trigonal LiBaInF6 (P-31c) by r2SCAN => number of electrons in occupied 5p states per Ba atom 5.9, Ba 5p-band center vs. VBM (occupied states) -8.16 eV, number of electrons in occupied 5s states per In atom 0.4, In 5s-band center vs. VBM (occupied states) -3.49 eV, number of electrons in occupied 5p states per In atom 0.5, In 5p-band center vs. VBM (occupied states) -2.02 eV
BaSr4InAl5 (P-6m2) by r2SCAN => magnetization 0.012 T, spin polarization at the Fermi level -6 %
Ca2Ga3Si (Cm) by r2SCAN => interband part of Im ε(ω) at a photon energy of 3 eV 18, interband part of Im ε(ω) at a photon energy of 5 eV 5.1
monoclinic PtIBr3 (Cc) by r2SCAN+rVV10 => principal EFG component Vzz at the I site 108 ×10²¹ V/m², ηQ(I) 0.15, I NQCC (absolute value) 1793 MHz, highest NQR transition frequency for I 536 MHz
Y2Te (Pnma) by r2SCAN+rVV10 => mean Y Bader volume 23.6 Å³, mean Te Bader volume 39.2 Å³
CaPd8Ga4 (I4/mmm) by r2SCAN => product of resistivity and electron mean free path along the least favourable axis 16.9 ×10⁻¹⁶ Ω m²
orthorhombic Ag2SnTeS2 (Cmc21) by r2SCAN+rVV10 shifted to the HSE06 gap => computed absorption threshold measured from the band-gap energy 0.03 eV, direct absorption edge (α = 10 μm⁻¹) 2.04 eV, direct absorption coefficient at 589 nm 12 per μm, ideal solar cell efficiency for a 0.5 μm thick absorber with direct absorption only 31.6 %
Mn5(HAsO4)2(AsO4)2·10H2O (P-1) by r2SCAN+U => electron eff. mass (13° off the (100) normal) 0.44 mₑ, effective electron mass along a direction 10° from [010] 0.51 mₑ, electron effective mass at 2° from c* 0.64 mₑ
monoclinic TaSeBr (C2/m) by r2SCAN+rVV10 => product of resistivity and electron mean free path along the least favourable axis 124 ×10⁻¹⁶ Ω m²
Hf3Pd2N (Cmmm) by r2SCAN => principal EFG component Vzz at the N site 1.58 ×10²¹ V/m², ηQ(N) 0.50, N NQCC (absolute value) 0.780 MHz, highest NQR transition frequency for N 0.682 MHz
tetragonal BaCoAgP (P4/nmm) by r2SCAN => largest magnetic moment from the spin density integrated over an atomic sphere 0.65 μB
cubic NbFeIrGa (F-43m) by r2SCAN => interband part of Im ε(ω) at a photon energy of 3 eV 25, interband part of Im ε(ω) at a photon energy of 5 eV 14
tetragonal YbPS4 (I41/acd) by r2SCAN => number of electrons in occupied 5d states per Yb atom 1.8, number of electrons in occupied 4f states per Yb atom 13.4, Yb 4f-band center vs. VBM (occupied states) -1.36 eV, number of electrons in occupied 3p states per P atom 2.8, number of electrons in occupied 3p states per S atom 4.5, S 3p-band center vs. VBM (occupied states) -2.25 eV
orthorhombic Ba2ZnBi2 (Cmc21) by r2SCAN+rVV10 => mean Ba Bader volume 31.3 Å³, mean Zn Bader volume 22.1 Å³, mean Bi Bader volume 52.0 Å³
tetragonal Nb5IrPt4 (P4/mmm) by r2SCAN => mean Nb Bader volume 13.1 Å³, mean Ir Bader volume 18.5 Å³, mean Pt Bader volume 19.2 Å³
tetragonal La2AgZn7 (P-4m2) by r2SCAN => smallest zinc–zinc separation d_min 2.45 angstrom, distance between the nearest silver and zinc atoms 2.58 angstrom, distance between the nearest lanthanum and zinc atoms 3.32 angstrom
orthorhombic Sr3In3Al2 (Cmcm) by r2SCAN => real dielectric function ε1(633 nm) 1.9, Im(ε) at 633 nm 23
ScNi2Ge (P63/mmc) by r2SCAN => mean Sc Bader volume 10.4 Å³, mean Ni Bader volume 14.6 Å³, mean Ge Bader volume 16.9 Å³
tetragonal SrPdAl3 (I4mm) by r2SCAN => Pd NQCC (absolute value) 21.7 MHz, highest NQR transition frequency for Pd 6.51 MHz
rhombohedral Co2NiPtAl4 (R-3m) by r2SCAN => reflectivity for light of wavelength 450 nm 42 %, reflectivity for light of wavelength 550 nm 41 %, reflectivity for light of wavelength 633 nm 36 %, reflectivity for light of wavelength 650 nm 36 %
monoclinic Sr5YTe6 (C2/m) by r2SCAN+rVV10 => product of resistivity and electron mean free path along the least favourable axis 55.5 ×10⁻¹⁶ Ω m²
rhombohedral Ta4V9 (R-3m) by r2SCAN (remark: metallic, and in good metals electrons carry most of the heat) => ratio of bulk modulus to shear modulus 3.89, longitudinal wave velocity 5.10 km/s, transverse elastic wave velocity vt 2.23 km/s, vm 2.52 km/s, Debye temperature 305 K, minimal lattice thermal conductivity (k_min) 0.88 W m⁻¹ K⁻¹
tetragonal Y2RuZn4 (P4/nmm) by r2SCAN => interband part of Im ε(ω) at a photon energy of 3 eV 17, interband part of Im ε(ω) at a photon energy of 5 eV 5.4
tetragonal Ca2ZnN2 (I4/mmm) by r2SCAN => principal EFG component Vzz at the Ca site 4.54 ×10²¹ V/m², ηQ(Ca) 0.00, Ca NQCC (absolute value) 4.48 MHz, highest NQR transition frequency for Ca 0.960 MHz, principal EFG component Vzz at the Zn site -21.2 ×10²¹ V/m², ηQ(Zn) 0.00
orthorhombic CsLa2Ag3S5 (Cmcm) by r2SCAN+rVV10 => E_hull 0.0 meV/atom, energy of cohesion 4.56 eV atom⁻¹, mass density 5.35 g/cc
monoclinic La4RuZn2 (C2/m) by r2SCAN => computed band gap 0.00 eV
monoclinic Sr2CoRuO6 (C2/m) by r2SCAN+U => principal EFG component Vzz at the Sr site -1.97 ×10²¹ V/m², ηQ(Sr) 0.71, Sr NQCC (absolute value) 14.5 MHz, highest NQR transition frequency for Sr 2.32 MHz, principal EFG component Vzz at the Co site 11.9 ×10²¹ V/m², ηQ(Co) 0.08
triclinic In2Ga3Sn2 (P-1) by r2SCAN => lightness in the CIE L*a*b* color space 91, colour parameter a* 1, b* coordinate in CIELAB colour space 0.00, metric chroma C*ab 1
triclinic Na2AgHgF8 (P-1) by r2SCAN => formation energy per atom -1.88 eV atom⁻¹
tetragonal La6InBi (P4/mmm) by r2SCAN => magnetization 0.056 T, spin polarization at the Fermi level -3 %
Sr2Hf7O16 (R-3) by r2SCAN with spin–orbit coupling => valence-band spin splitting Δv 0.00 meV, α (VB spin splitting) 0.00 eV Å, spin splitting of the conduction band 0.00 meV, conduction-band spin-splitting coefficient α 0.00 eV Å
triclinic C14H30N2O14 (P-1) by r2SCAN+rVV10 shifted to the HSE06 gap => direct absorption edge (α = 1 μm⁻¹) 6.34 eV, computed absorption threshold measured from the band-gap energy 0.11 eV, direct absorption edge (α = 10 μm⁻¹) 7.34 eV, direct absorption coefficient at 589 nm 0.00 per μm, ideal solar cell efficiency for a 0.5 μm thick absorber with direct absorption only 0.0 %